crystal; symmetry; system; method; result
IrRh5Nb4; P-1; Ir-193 Mossbauer data; r2SCAN; Ir isomer shift relative to Ir metal 1.30 mm/s
RaHI; P4/nmm; -; r²SCAN+rVV10 shifted to the HSE06 gap; "n(E ⊥ c) at 589 nm 2.09; index of refraction for c-polarized light (589 nm) 2.08"